grumiplucite (HgBi$_2$S$_4$) in C2/m, No. 12
functional: DFT-PBEsol
formation energy from the elements: -0.36 eV atom⁻¹

Ag1 Cu1 in P-3m1, No. 164
functional: r2SCAN+SOC
V/N: 14.6 Å3/atom

Al3 As2 Ga1 N2 in P3m1, No. 156
functional: r2SCAN+SOC
V/N: 16.3 Å3/atom

C2 Si1 Zr1 in P3m1, No. 156, at 7.5 GPa
functional: DFT-HSE06
calculated energy gap: 1.37 eV

Al3 Co1 Ta2 in R-3m, No. 166
functional: BEEF-vdW
remark: without LO-TO splitting
highest phonon wavenumber at q = 0 (without LO–TO splitting): 544 cm⁻¹

Au1 Cs2 F6 Li1 in I4/mmm, No. 139, +4.5% shear, axes [110] and [001]
functional: DFT-r2SCAN
lowest zone-center optical phonon frequency (negative if imaginary): 54.99 cm⁻¹
ε$_∞$ (isotropic average): 2.572
mean long-wavelength refractive index: 1.604

Hg3 Mg1 O4 in Cmmm, No. 65
functional: DFT-PBEsol
mean density of states in a window of roughly ±0.2 eV centred on E$_F$: 0.129 states/eV per atom

Al2 N3 Sc1 in P-6m2, No. 187, uniaxial strain ε = -0.75% along [1-100]
functional: DFT-PBEsol
lowest zone-center optical phonon frequency (negative if imaginary): 155.8 cm⁻¹